Relaxed structures from a DFT study of these cases:
- a Si dangling bond (backed by three Si) with Sb in place of the Si near the interface of HfO2 on Si(001)
- a Si dangling bond (backed by three Si) near the interface of HfO2 on Si(001)

They can include metastable forms and reference structures, such as a clean host or a free molecule. Learned potentials proposed many of the starting structures, and made any amorphous part.

A periodic cell (H3Hf39O90SbSi103, charge -2), relaxed in r2SCAN:
236
Lattice="10.8885 0 0 0 10.8885 0 -0.3885 -0.5417 31.6355" pbc="T T T"
O 1.33 9.339 0.159
O 1.201 4.146 0.265
Si 7.633 8.369 0.392
Si 0.163 10.472 0.415
Si 5.35 10.695 0.439
Si 2.41 3.066 0.556
Si 7.441 3.167 0.75
Si 5.83 4.965 0.736
Si 10.876 5.181 0.665
Si 2.389 8.212 0.711
Si 1.238 1.307 1.692
Si 9.323 9.468 1.701
Si 6.529 1.322 1.852
Si 9.308 4.018 1.935
Si 3.976 4.099 1.942
Si 6.696 6.786 1.909
Si 3.925 9.493 1.9
Si 1.138 6.738 1.991
Si 8.015 -0.028 3.12
Si 2.55 0.013 3.194
Si 10.727 2.594 3.158
Si 5.283 8.115 3.244
Si 10.622 8.145 3.216
Si 5.216 2.647 3.296
Si 2.59 5.435 3.289
Si 8.056 5.465 3.307
Si 1.194 4.006 4.549
Si 1.154 9.517 4.538
Si 6.668 9.508 4.545
Si 9.358 1.293 4.559
Si 6.631 4.054 4.588
Si 3.916 6.796 4.646
Si 3.874 1.31 4.652
Si 9.382 6.798 4.678
Si 5.292 -0.048 5.93
Si 10.697 -0.042 5.94
Si 8.012 2.678 5.917
Si 10.761 5.394 5.939
Si 2.523 8.161 5.93
Si 2.528 2.688 5.972
Si 5.274 5.41 5.966
Si 7.99 8.162 5.96
Si 1.162 1.323 7.309
Si 6.645 1.323 7.301
Si 9.375 4.043 7.281
Si 3.907 4.05 7.331
Si 1.209 6.767 7.319
Si 6.637 6.79 7.31
Si 3.914 9.493 7.288
Si 9.353 9.499 7.334
Si 2.557 -0.032 8.622
Si 8.025 5.425 8.617
Si 7.992 -0.027 8.681
Si 5.281 2.679 8.661
Si 10.711 2.695 8.656
Si 2.564 5.419 8.691
Si 5.256 8.129 8.651
Si 10.717 8.122 8.664
Si 3.892 1.313 10.011
Si 9.363 1.347 10.028
Si 1.182 4.045 10.039
Si 6.665 4.081 9.978
Si 9.367 6.75 10.03
Si 1.218 9.495 9.996
Si 6.601 9.491 10.028
Si 3.939 6.773 10.052
Si -0.129 -0.014 11.329
Si 8.02 2.751 11.344
Si 7.956 8.087 11.344
Si 5.227 -0.035 11.373
Si 2.552 2.674 11.38
Si 5.312 5.391 11.371
Si 10.735 5.412 11.4
Si 2.568 8.147 11.367
Si 6.576 1.43 12.623
Si 9.361 9.486 12.582
Si 3.948 4.021 12.72
Si 1.261 6.755 12.735
Si 1.198 1.325 12.78
Si 9.379 4.062 12.789
Si 6.638 6.724 12.792
Si 3.888 9.488 12.79
Si 7.996 0.048 13.77
Si 10.695 8.135 13.922
Si 5.27 2.688 14.122
Si 2.669 5.402 14.078
Si 5.239 8.084 14.116
Si 2.55 -0.017 14.172
Si -0.113 2.729 14.151
Si 8.007 5.372 14.185
Si 6.687 9.61 15.127
Si 9.229 1.334 15.272
Si 9.478 6.779 15.387
Si 1.081 9.455 15.37
Si 1.338 4.095 15.508
Si 3.968 1.299 15.571
Si 6.603 4.018 15.585
Si 3.973 6.687 15.599
Si 8.125 8.358 16.388
Si 10.315 -0.262 16.511
Si 5.57 -0.016 16.731
Si 0.307 5.836 16.689
Si 7.685 2.294 16.754
Si 2.932 2.973 16.884
Sb 2.074 7.766 17.036
Si 5.174 5.194 17.081
O 9.181 9.503 17.188
O 6.645 1.11 17.327
O 7.016 7.658 17.322
O 4.056 4.019 17.601
H 8.389 2.837 17.945
O 10.605 0.431 17.998
O 5.047 9.888 17.975
O -0.101 5.329 18.177
O 2.374 2.352 18.31
O 5.766 5.757 18.521
Hf 5.996 8.002 18.998
Hf 9.237 10.229 19.274
Hf 0.993 1.396 19.431
O 7.723 8.987 19.413
O 3.934 7.885 19.596
O 1.675 10.309 19.553
Hf 3.682 9.988 19.675
O 10.57 2.829 19.798
O 8.083 0.887 19.879
O 4.314 1.062 19.929
O 8.58 6.158 19.858
O 5.959 3.013 20.029
Hf 10.103 4.85 19.955
Hf 3.92 3.171 20.145
O 10.116 8.749 20.296
Hf 6.819 4.969 20.418
O 2.473 4.568 20.472
O 8.488 3.772 20.633
O 5.483 9.746 20.63
O 6.518 7.14 20.738
O 10.484 0.377 20.772
Hf 6.238 0.913 20.757
O 4.809 5.071 21.033
O 2.073 1.973 21.059
Hf 3.343 6.624 21.131
Hf 8.382 7.856 21.165
Hf 9.211 2.007 21.363
O 0.342 5.279 21.537
Hf 0.861 9.589 21.466
O 1.52 7.65 21.577
O 2.956 10.071 21.627
O 7.619 9.896 21.897
O 7.315 1.944 22.174
O 4.029 2.898 22.21
Hf 1.666 3.809 22.265
O 4.422 7.666 22.34
O 9.139 6.356 22.425
O 6.894 4.957 22.48
O 5.247 0.495 22.642
O -0.229 2.827 22.558
Hf 3.203 0.881 22.716
Hf 5.697 9.123 22.741
O 3.034 5.436 22.93
O 10.183 8.741 22.851
Hf 0.163 6.768 22.994
Hf 5.014 4.53 23.2
O 1.072 -0.242 23.259
O 7.41 7.964 23.252
O 9.219 0.772 23.406
O 2.042 2.262 23.674
Hf 8.62 9.756 23.716
Hf 7.832 6.011 24.013
Hf 0.213 1.486 24.083
Hf 6.792 1.492 24.084
O 0.866 5.048 24.061
O 1.646 7.735 24.345
O 5.983 3.246 24.374
O 6.667 10.362 24.43
O 3.312 -0.24 24.482
O 5.726 5.99 24.517
O 9.943 6.662 24.844
O 4.97 8.593 24.759
Hf 2.623 5.995 24.948
O 3.666 4.24 25.097
O 8.549 4.423 25.219
Hf 1.668 9.587 25.258
O 0.257 2.867 25.541
O 5.139 1.347 25.607
O 8.853 9.619 25.71
O 0.736 0.41 25.794
O 7.992 1.517 25.772
Hf 10.522 4.813 25.772
O 7.658 7.046 25.844
Hf 4.789 10.281 25.893
Hf 5.682 7.26 26.098
Hf 4.384 2.998 26.418
O 3.669 6.835 26.491
O 1.42 5.669 26.552
Hf 9.42 7.778 26.572
O 0.352 8.722 26.719
O 3.058 9.504 26.783
Hf 7.809 3.285 26.858
O 5.95 4.179 26.899
O 6.232 9.201 27.056
Hf 8.012 -0.14 27.322
Hf 0.487 1.83 27.362
O 2.515 2.694 27.355
O 9.787 3.387 27.361
O 9.9 5.999 27.518
O 9.826 0.501 27.866
O 4.507 0.323 27.953
O 7.11 1.696 28.037
Hf 2.359 6.674 28.129
O 6.126 6.729 28.117
O 8.911 8.903 28.22
O 1.443 0.226 28.552
O 7.838 4.324 28.748
O 3.69 5.281 28.681
Hf -0.063 9.726 28.702
O 4.746 2.946 28.775
Hf 3.131 9.938 28.818
Hf 5.868 4.885 28.895
Hf 10.104 4.631 29.032
O 1.641 8.467 28.994
O 0.538 2.977 29.097
O 6.94 -0.454 29.2
Hf 2.512 3.618 29.175
O 1.216 5.371 29.185
O 4.357 8.412 29.219
Hf 6.348 8.471 29.198
Hf 5.648 1.163 29.301
O 7.481 7.349 30.492
O 10.224 10.241 30.524
O 4.42 -0.061 30.638
O 2.783 2.422 30.749
O 5.375 4.857 30.806
H 7.241 2.289 30.894
O 9.788 5.117 30.92
H 2.651 6.994 31.186
O 6.071 8.999 31.564

A periodic cell (H3Hf39O90SbSi103, charge -1, net moment 1 μB), relaxed in r2SCAN:
236
Lattice="10.8885 0 0 0 10.8885 0 -0.3885 -0.5417 31.6355" pbc="T T T"
O 1.337 9.344 0.158
O 1.2 4.146 0.269
Si 7.641 8.375 0.387
Si 0.166 10.474 0.406
Si 5.362 10.705 0.433
Si 2.411 3.068 0.548
Si 7.449 3.171 0.741
Si 5.834 4.968 0.727
Si 10.875 5.183 0.656
Si 2.397 8.215 0.697
Si 1.24 1.309 1.684
Si 9.33 9.471 1.697
Si 6.538 1.329 1.849
Si 9.31 4.02 1.93
Si 3.98 4.1 1.933
Si 6.7 6.789 1.901
Si 3.932 9.496 1.888
Si 1.144 6.741 1.977
Si 8.019 -0.025 3.117
Si 2.555 0.012 3.185
Si 10.732 2.598 3.153
Si 5.288 8.119 3.236
Si 10.631 8.147 3.209
Si 5.222 2.652 3.291
Si 2.592 5.437 3.28
Si 8.057 5.466 3.301
Si 1.197 4.01 4.541
Si 1.161 9.519 4.53
Si 6.672 9.51 4.538
Si 3.878 1.312 4.64
Si 9.361 1.297 4.551
Si 6.634 4.058 4.583
Si 3.918 6.799 4.633
Si 9.387 6.8 4.666
Si 5.296 -0.046 5.927
Si 10.704 -0.041 5.934
Si 8.012 2.683 5.914
Si 10.764 5.395 5.936
Si 2.525 8.164 5.926
Si 2.531 2.691 5.965
Si 5.276 5.412 5.962
Si 7.993 8.164 5.955
Si 1.167 1.326 7.302
Si 6.647 1.326 7.297
Si 9.376 4.046 7.277
Si 3.908 4.052 7.325
Si 1.21 6.77 7.314
Si 6.64 6.792 7.303
Si 3.916 9.495 7.283
Si 9.357 9.501 7.328
Si 2.557 -0.029 8.622
Si 8.024 5.425 8.617
Si 5.259 8.132 8.649
Si 7.995 -0.027 8.68
Si 5.283 2.683 8.661
Si 10.715 2.698 8.655
Si 2.565 5.419 8.691
Si 10.719 8.125 8.665
Si 3.892 1.317 10.01
Si 9.365 1.349 10.024
Si 1.185 4.046 10.038
Si 6.665 4.082 9.979
Si 3.94 6.775 10.047
Si 9.365 6.753 10.027
Si 1.219 9.498 9.994
Si 6.603 9.492 10.025
Si -0.127 -0.011 11.333
Si 8.021 2.752 11.345
Si 7.954 8.088 11.349
Si 5.229 -0.035 11.375
Si 2.551 2.676 11.385
Si 5.311 5.393 11.374
Si 10.733 5.412 11.402
Si 2.569 8.15 11.367
Si 6.58 1.429 12.623
Si 9.361 9.489 12.583
Si 3.946 4.025 12.724
Si 1.257 6.762 12.73
Si 1.199 1.327 12.784
Si 9.376 4.063 12.79
Si 6.635 6.726 12.796
Si 3.889 9.489 12.789
Si 7.995 0.048 13.784
Si 10.696 8.139 13.935
Si 5.274 2.691 14.128
Si 2.662 5.409 14.085
Si 5.236 8.087 14.124
Si 2.552 -0.018 14.179
Si -0.115 2.73 14.157
Si 8.005 5.371 14.192
Si 6.689 9.606 15.136
Si 9.231 1.335 15.281
Si 9.474 6.777 15.395
Si 1.089 9.453 15.382
Si 1.333 4.094 15.51
Si 3.969 1.302 15.572
Si 6.605 4.019 15.594
Si 3.963 6.697 15.606
Si 8.121 8.355 16.408
Si 10.317 -0.263 16.527
Si 5.567 -0.016 16.742
Si 0.301 5.829 16.704
Si 7.687 2.296 16.771
Si 2.926 2.97 16.891
Si 5.168 5.199 17.089
Sb 2.068 7.763 17.055
O 9.183 9.499 17.19
O 6.646 1.109 17.328
O 7.003 7.656 17.325
O 4.047 4.023 17.584
O 10.6 0.432 18.006
H 8.391 2.836 17.961
O 5.037 9.889 17.973
O -0.103 5.32 18.185
O 2.367 2.345 18.306
O 5.755 5.758 18.525
Hf 5.99 8.002 19.016
Hf 9.235 10.229 19.287
Hf 0.992 1.397 19.446
O 7.723 8.984 19.411
O 3.928 7.883 19.594
O 1.671 10.306 19.552
Hf 3.676 9.988 19.686
O 10.566 2.827 19.802
O 8.082 0.888 19.88
O 4.317 1.058 19.928
O 8.573 6.153 19.854
O 5.962 3.012 20.025
Hf 10.096 4.847 19.969
Hf 3.926 3.167 20.17
O 10.116 8.744 20.297
Hf 6.819 4.963 20.428
O 2.474 4.562 20.476
O 8.488 3.77 20.648
O 5.484 9.736 20.625
O 6.517 7.136 20.745
O 10.482 0.374 20.777
Hf 6.239 0.902 20.761
O 4.809 5.064 21.04
O 2.077 1.97 21.064
Hf 3.339 6.619 21.135
Hf 8.383 7.853 21.169
Hf 9.208 2.002 21.375
O 0.344 5.278 21.54
Hf 0.859 9.583 21.471
O 1.519 7.647 21.578
O 2.953 10.067 21.629
O 7.619 9.896 21.892
O 7.308 1.94 22.176
O 4.038 2.887 22.222
Hf 1.662 3.808 22.273
O 4.419 7.664 22.339
O 9.138 6.35 22.42
O 6.894 4.952 22.485
O 5.244 0.481 22.642
O -0.229 2.826 22.561
Hf 3.201 0.873 22.727
Hf 5.697 9.116 22.744
O 10.18 8.738 22.848
O 3.034 5.432 22.932
Hf 0.161 6.766 22.996
Hf 5.015 4.527 23.209
O 7.413 7.964 23.25
O 1.071 -0.246 23.261
O 9.22 0.772 23.4
O 2.041 2.259 23.677
Hf 8.62 9.756 23.716
Hf 7.833 6.01 24.014
Hf 0.211 1.483 24.086
Hf 6.787 1.491 24.087
O 0.864 5.044 24.06
O 1.642 7.732 24.345
O 5.989 3.249 24.387
O 6.669 10.359 24.432
O 3.308 -0.246 24.486
O 5.725 5.991 24.515
O 9.939 6.66 24.841
O 4.969 8.591 24.756
Hf 2.621 5.993 24.948
O 3.665 4.239 25.094
O 8.548 4.421 25.214
Hf 1.665 9.583 25.261
O 0.255 2.864 25.542
O 5.133 1.344 25.597
O 8.86 9.618 25.707
O 0.732 0.405 25.795
O 7.995 1.515 25.766
Hf 10.519 4.808 25.769
O 7.655 7.044 25.843
Hf 4.79 10.279 25.891
Hf 5.678 7.258 26.097
Hf 4.382 2.996 26.415
O 1.416 5.662 26.548
O 3.665 6.832 26.491
Hf 9.415 7.775 26.571
O 0.352 8.714 26.726
Hf 7.803 3.287 26.849
O 3.06 9.495 26.784
O 5.944 4.184 26.897
O 6.234 9.201 27.052
Hf 8.013 -0.136 27.314
Hf 0.484 1.828 27.362
O 2.512 2.694 27.351
O 9.78 3.384 27.358
O 9.898 5.995 27.514
O 4.503 0.325 27.944
O 9.825 0.497 27.866
O 7.105 1.7 28.025
Hf 2.344 6.669 28.122
O 6.123 6.732 28.115
O 8.905 8.899 28.218
O 1.44 0.222 28.552
O 7.833 4.325 28.744
O 3.682 5.285 28.682
Hf -0.064 9.723 28.695
O 4.74 2.95 28.771
Hf 3.13 9.933 28.808
Hf 5.863 4.888 28.887
Hf 10.095 4.627 29.025
O 1.645 8.464 28.996
O 0.533 2.976 29.096
O 6.942 -0.447 29.194
Hf 2.508 3.62 29.166
O 1.207 5.369 29.184
O 4.379 8.436 29.238
Hf 6.364 8.477 29.186
Hf 5.643 1.165 29.287
O 7.49 7.353 30.492
O 10.219 10.239 30.52
O 4.433 -0.039 30.647
O 2.783 2.425 30.745
O 5.372 4.861 30.802
H 7.26 2.291 30.892
O 9.78 5.115 30.918
H 2.66 6.995 31.175
O 6.088 9.012 31.575

A periodic cell (H3Hf39O90SbSi103, charge +1, net moment 1 μB), relaxed in r2SCAN:
236
Lattice="10.8885 0 0 0 10.8885 0 -0.3885 -0.5417 31.6355" pbc="T T T"
O 1.334 9.352 0.159
O 1.194 4.147 0.277
Si 7.643 8.384 0.377
Si 0.162 10.48 0.393
Si 5.366 10.715 0.423
Si 2.41 3.074 0.532
Si 10.871 5.19 0.644
Si 7.454 3.18 0.724
Si 5.834 4.972 0.714
Si 2.398 8.22 0.675
Si 1.238 1.315 1.666
Si 9.33 9.478 1.687
Si 6.542 1.341 1.835
Si 9.306 4.027 1.918
Si 3.98 4.106 1.918
Si 6.7 6.795 1.887
Si 3.933 9.502 1.868
Si 1.145 6.749 1.957
Si 8.018 -0.017 3.101
Si 10.731 2.603 3.134
Si 2.554 0.017 3.163
Si 5.286 8.126 3.217
Si 10.632 8.154 3.191
Si 5.223 2.661 3.274
Si 2.591 5.444 3.26
Si 8.054 5.472 3.287
Si 9.359 1.306 4.528
Si 1.194 4.018 4.515
Si 1.16 9.526 4.505
Si 6.669 9.519 4.514
Si 3.877 1.318 4.612
Si 6.631 4.066 4.563
Si 3.916 6.808 4.609
Si 9.386 6.807 4.641
Si 5.293 -0.039 5.909
Si 10.702 -0.034 5.915
Si 2.528 2.698 5.942
Si 8.008 2.691 5.898
Si 5.272 5.42 5.943
Si 10.761 5.401 5.918
Si 2.521 8.172 5.908
Si 7.99 8.172 5.936
Si 1.165 1.335 7.275
Si 6.642 1.334 7.274
Si 3.902 4.059 7.297
Si 9.371 4.055 7.254
Si 1.205 6.778 7.289
Si 6.636 6.799 7.276
Si 3.911 9.504 7.258
Si 9.353 9.509 7.302
Si 2.552 -0.019 8.612
Si 5.277 2.692 8.649
Si 10.714 2.707 8.641
Si 8.016 5.432 8.607
Si 5.255 8.14 8.635
Si 7.99 -0.02 8.669
Si 2.558 5.425 8.678
Si 10.714 8.133 8.654
Si 3.886 1.33 9.992
Si 9.364 1.358 10.002
Si 1.181 4.052 10.021
Si 6.657 4.089 9.963
Si 3.934 6.782 10.024
Si 9.356 6.763 10.009
Si 1.212 9.508 9.976
Si 6.598 9.497 10.005
Si -0.132 -0.002 11.335
Si 8.017 2.759 11.343
Si 5.224 -0.029 11.375
Si 2.544 2.685 11.39
Si 5.303 5.402 11.375
Si 10.723 5.419 11.402
Si 7.943 8.097 11.353
Si 2.562 8.158 11.361
Si 6.578 1.434 12.613
Si 9.355 9.495 12.577
Si 3.937 4.037 12.718
Si 1.247 6.773 12.716
Si 1.193 1.333 12.781
Si 9.366 4.07 12.783
Si 6.627 6.735 12.793
Si 3.879 9.494 12.778
Si 7.99 0.053 13.814
Si 10.691 8.149 13.959
Si 5.276 2.701 14.138
Si 2.649 5.424 14.102
Si 5.223 8.095 14.136
Si 2.544 -0.015 14.189
Si -0.127 2.737 14.165
Si 7.994 5.378 14.206
Si 6.671 9.609 15.142
Si 9.227 1.35 15.299
Si 9.46 6.781 15.403
Si 1.092 9.455 15.401
Si 1.312 4.1 15.504
Si 3.962 1.314 15.557
Si 6.599 4.03 15.604
Si 3.944 6.72 15.616
Si 8.101 8.36 16.446
Si 10.309 -0.256 16.556
Si 0.287 5.83 16.734
Si 5.552 -0.008 16.764
Si 7.68 2.31 16.801
Si 2.906 2.971 16.897
Si 5.152 5.212 17.105
Sb 2.06 7.772 17.092
O 9.169 9.503 17.184
O 6.636 1.119 17.319
O 6.963 7.658 17.319
O 4.023 4.037 17.539
O 10.586 0.431 18.021
H 8.381 2.849 17.99
O 5.01 9.897 17.962
O -0.106 5.308 18.199
O 2.339 2.324 18.278
O 5.731 5.761 18.532
Hf 5.979 7.998 19.059
Hf 9.231 10.231 19.318
O 7.728 8.972 19.399
Hf 0.995 1.401 19.478
O 3.918 7.88 19.59
O 1.664 10.302 19.55
Hf 3.668 9.993 19.711
O 10.56 2.824 19.807
O 8.566 6.14 19.846
O 8.08 0.894 19.882
O 4.33 1.053 19.928
O 5.976 3.011 20.026
Hf 10.088 4.84 20.002
Hf 3.947 3.161 20.239
O 10.121 8.735 20.297
O 2.484 4.551 20.488
Hf 6.827 4.948 20.463
O 5.493 9.714 20.612
O 8.495 3.765 20.687
O 10.481 0.369 20.789
Hf 6.245 0.881 20.778
O 6.52 7.126 20.762
O 2.091 1.968 21.076
O 4.816 5.053 21.065
Hf 3.335 6.61 21.152
Hf 8.393 7.85 21.181
Hf 9.206 1.991 21.405
O 0.354 5.278 21.548
Hf 0.857 9.574 21.484
O 1.523 7.642 21.582
O 2.952 10.061 21.636
O 7.632 9.892 21.877
O 7.298 1.929 22.19
O 4.062 2.866 22.257
Hf 1.659 3.81 22.296
O 4.419 7.665 22.339
O 9.142 6.341 22.412
O 6.902 4.936 22.507
O 5.239 0.448 22.644
O -0.225 2.826 22.567
Hf 3.196 0.854 22.759
O 10.182 8.733 22.843
Hf 5.704 9.105 22.759
O 3.036 5.43 22.94
Hf 0.163 6.765 23.006
Hf 5.02 4.528 23.242
O 7.427 7.965 23.249
O 1.076 -0.246 23.265
O 9.23 0.771 23.391
O 2.042 2.258 23.688
Hf 8.625 9.759 23.722
Hf 7.843 6.011 24.023
Hf 0.213 1.48 24.1
Hf 6.782 1.488 24.106
O 0.866 5.041 24.064
O 1.637 7.732 24.348
O 5.993 3.252 24.425
O 6.687 10.354 24.43
O 3.301 -0.257 24.501
O 5.733 5.998 24.517
O 9.937 6.66 24.84
O 4.976 8.595 24.756
Hf 2.621 5.996 24.958
O 3.67 4.244 25.096
O 8.553 4.422 25.215
Hf 1.66 9.575 25.278
O 0.258 2.863 25.549
O 5.129 1.332 25.589
O 8.88 9.621 25.707
O 0.729 0.399 25.802
O 8.005 1.517 25.763
Hf 10.521 4.805 25.773
O 7.657 7.048 25.846
Hf 4.786 10.274 25.903
Hf 5.681 7.259 26.102
Hf 4.392 2.996 26.411
O 3.665 6.839 26.492
O 1.415 5.663 26.552
Hf 9.414 7.773 26.578
O 0.358 8.704 26.744
Hf 7.803 3.294 26.848
O 3.059 9.488 26.795
O 5.944 4.197 26.899
O 6.239 9.205 27.051
Hf 8.019 -0.129 27.312
O 2.517 2.699 27.345
Hf 0.488 1.83 27.369
O 9.779 3.385 27.362
O 9.898 5.994 27.513
O 4.499 0.33 27.941
O 9.827 0.5 27.87
O 7.098 1.705 28.011
Hf 2.336 6.676 28.123
O 6.126 6.739 28.114
O 8.901 8.902 28.219
O 1.44 0.225 28.558
O 7.831 4.328 28.745
O 3.681 5.299 28.683
Hf -0.062 9.725 28.693
O 4.74 2.959 28.768
Hf 3.131 9.936 28.816
Hf 5.864 4.897 28.881
Hf 10.095 4.63 29.022
O 1.651 8.469 29.013
O 0.539 2.982 29.097
O 6.945 -0.435 29.193
Hf 2.515 3.63 29.155
O 1.205 5.376 29.188
Hf 6.378 8.487 29.175
Hf 5.642 1.172 29.276
O 4.397 8.457 29.254
O 7.496 7.36 30.49
O 10.207 10.245 30.518
O 4.434 -0.022 30.652
O 2.787 2.434 30.74
O 5.362 4.87 30.799
H 7.284 2.299 30.884
O 9.769 5.123 30.918
H 2.663 6.998 31.158
O 6.098 9.026 31.587

A periodic cell (H3Hf39O90SbSi103, charge +2), relaxed in r2SCAN:
236
Lattice="10.8885 0 0 0 10.8885 0 -0.3885 -0.5417 31.6355" pbc="T T T"
O 1.332 9.362 0.164
O 1.184 4.154 0.289
Si 7.642 8.397 0.379
Si 0.158 10.488 0.388
Si 5.368 10.729 0.422
Si 2.404 3.084 0.53
Si 10.861 5.2 0.64
Si 7.452 3.19 0.723
Si 5.832 4.981 0.711
Si 2.398 8.229 0.67
Si 1.233 1.325 1.662
Si 9.328 9.49 1.688
Si 6.539 1.356 1.836
Si 9.298 4.039 1.919
Si 3.976 4.115 1.917
Si 6.696 6.806 1.885
Si 3.93 9.515 1.863
Si 1.14 6.76 1.95
Si 8.013 -0.005 3.102
Si 10.725 2.613 3.131
Si 2.548 0.028 3.159
Si 5.281 8.139 3.213
Si 10.627 8.165 3.188
Si 5.219 2.675 3.276
Si 2.582 5.454 3.256
Si 8.046 5.485 3.287
Si 9.358 1.313 4.524
Si 1.19 4.024 4.508
Si 1.159 9.532 4.497
Si 6.666 9.527 4.51
Si 3.875 1.324 4.606
Si 6.63 4.074 4.562
Si 3.914 6.814 4.6
Si 9.385 6.815 4.637
Si 5.288 -0.031 5.909
Si 10.699 -0.027 5.915
Si 2.523 2.707 5.939
Si 8.005 2.699 5.899
Si 5.267 5.43 5.943
Si 10.757 5.408 5.916
Si 2.517 8.18 5.906
Si 7.986 8.181 5.934
Si 9.373 4.057 7.25
Si 1.167 1.338 7.268
Si 6.643 1.336 7.269
Si 3.902 4.061 7.289
Si 1.206 6.78 7.281
Si 6.637 6.803 7.27
Si 3.911 9.505 7.252
Si 9.354 9.512 7.296
Si 2.549 -0.016 8.613
Si 5.275 2.696 8.648
Si 10.713 2.711 8.641
Si 8.014 5.436 8.608
Si 5.253 8.144 8.635
Si 7.987 -0.015 8.671
Si 2.556 5.428 8.678
Si 10.713 8.137 8.654
Si 3.888 1.33 9.986
Si 9.367 1.357 9.997
Si 1.185 4.051 10.016
Si 6.656 4.088 9.957
Si 3.936 6.781 10.017
Si 9.36 6.762 10.003
Si 1.212 9.506 9.971
Si 6.601 9.495 10.001
Si -0.133 -0.001 11.338
Si 8.017 2.761 11.343
Si 5.224 -0.028 11.377
Si 2.546 2.684 11.393
Si 5.303 5.404 11.376
Si 10.723 5.42 11.405
Si 7.944 8.099 11.356
Si 2.562 8.158 11.361
Si 6.58 1.433 12.607
Si 9.36 9.491 12.576
Si 3.941 4.036 12.714
Si 1.252 6.77 12.712
Si 1.195 1.33 12.778
Si 9.367 4.069 12.779
Si 6.631 6.733 12.788
Si 3.88 9.492 12.772
Si 7.993 0.054 13.825
Si 10.694 8.148 13.966
Si 5.282 2.702 14.142
Si 2.65 5.423 14.109
Si 5.223 8.093 14.137
Si 2.545 -0.02 14.192
Si -0.129 2.735 14.165
Si 7.995 5.378 14.211
Si 6.664 9.61 15.137
Si 9.23 1.353 15.303
Si 9.461 6.779 15.4
Si 1.098 9.449 15.405
Si 3.965 1.312 15.543
Si 1.306 4.098 15.495
Si 6.603 4.03 15.604
Si 3.948 6.72 15.614
Si 8.094 8.361 16.458
Si 10.31 -0.259 16.563
Si 0.29 5.83 16.743
Si 5.55 -0.008 16.772
Si 7.684 2.312 16.816
Si 2.901 2.966 16.896
Si 5.151 5.212 17.11
Sb 2.071 7.774 17.103
O 9.164 9.502 17.176
O 6.636 1.119 17.31
O 6.95 7.655 17.311
O 4.019 4.036 17.513
O 10.584 0.425 18.023
H 8.377 2.849 18.008
O 5.001 9.895 17.953
O -0.102 5.301 18.199
O 2.328 2.305 18.258
O 5.724 5.758 18.533
Hf 5.977 7.99 19.076
Hf 9.233 10.229 19.327
O 7.732 8.963 19.39
Hf 0.999 1.398 19.488
O 1.663 10.295 19.547
O 3.915 7.873 19.586
Hf 3.666 9.99 19.719
O 10.562 2.82 19.804
O 8.565 6.131 19.839
O 8.082 0.893 19.878
O 4.34 1.045 19.926
O 5.985 3.009 20.021
Hf 10.088 4.834 20.01
Hf 3.963 3.153 20.27
O 10.125 8.728 20.294
O 2.492 4.539 20.492
Hf 6.833 4.937 20.477
O 5.498 9.698 20.604
O 8.502 3.76 20.702
O 10.483 0.364 20.79
Hf 6.251 0.86 20.784
O 6.524 7.117 20.767
O 2.101 1.962 21.078
O 4.822 5.044 21.077
Hf 3.334 6.6 21.158
Hf 8.4 7.845 21.184
Hf 9.207 1.984 21.414
O 0.361 5.274 21.547
Hf 0.858 9.566 21.487
O 1.526 7.636 21.583
O 2.953 10.054 21.636
O 7.636 9.891 21.869
O 7.295 1.919 22.192
O 4.079 2.849 22.273
Hf 1.657 3.806 22.302
O 4.42 7.659 22.338
O 9.144 6.334 22.406
O 6.907 4.927 22.515
O 5.239 0.427 22.644
O -0.222 2.821 22.567
Hf 3.196 0.842 22.771
O 10.182 8.727 22.837
Hf 5.706 9.095 22.764
O 3.039 5.422 22.942
Hf 0.164 6.761 23.008
O 7.434 7.964 23.246
O 1.079 -0.251 23.264
Hf 5.026 4.522 23.256
O 9.234 0.768 23.387
O 2.043 2.253 23.689
Hf 8.627 9.758 23.722
Hf 7.847 6.009 24.025
Hf 0.214 1.474 24.103
Hf 6.779 1.484 24.109
O 0.866 5.035 24.063
O 1.635 7.726 24.349
O 6.009 3.254 24.442
O 6.695 10.349 24.432
O 3.298 -0.268 24.506
O 5.735 5.999 24.517
O 9.936 6.657 24.837
O 4.979 8.592 24.755
Hf 2.621 5.991 24.959
O 3.674 4.239 25.098
O 8.554 4.421 25.211
Hf 1.658 9.567 25.284
O 0.259 2.858 25.55
O 5.121 1.328 25.577
O 8.891 9.619 25.705
O 0.729 0.393 25.805
O 8.008 1.514 25.758
Hf 10.52 4.799 25.772
O 7.656 7.046 25.846
Hf 4.787 10.27 25.904
Hf 5.679 7.255 26.104
Hf 4.391 2.99 26.413
O 1.413 5.656 26.55
O 3.662 6.837 26.492
Hf 9.412 7.769 26.578
Hf 7.797 3.296 26.84
O 0.363 8.693 26.754
O 3.062 9.48 26.799
O 5.937 4.201 26.901
O 6.242 9.205 27.049
Hf 8.021 -0.127 27.305
O 2.515 2.699 27.345
Hf 0.486 1.828 27.371
O 9.774 3.38 27.36
O 9.896 5.989 27.51
O 4.497 0.334 27.936
O 9.827 0.496 27.87
O 7.091 1.707 27.999
Hf 2.324 6.674 28.119
O 6.125 6.742 28.116
O 8.897 8.899 28.218
O 1.439 0.223 28.561
O 7.827 4.328 28.742
O 3.674 5.305 28.684
Hf -0.063 9.722 28.69
O 4.736 2.963 28.77
Hf 3.131 9.934 28.813
Hf 5.86 4.899 28.877
Hf 10.086 4.625 29.018
O 1.656 8.468 29.019
O 0.535 2.982 29.098
O 6.949 -0.428 29.191
Hf 2.511 3.634 29.15
O 1.197 5.375 29.189
Hf 6.39 8.493 29.167
Hf 5.64 1.175 29.268
O 4.414 8.477 29.269
O 7.5 7.37 30.497
O 10.198 10.246 30.516
O 4.438 -0.002 30.659
O 2.783 2.445 30.744
O 5.357 4.878 30.8
H 7.294 2.307 30.888
O 9.758 5.127 30.916
H 2.665 7.005 31.157
O 6.104 9.042 31.604
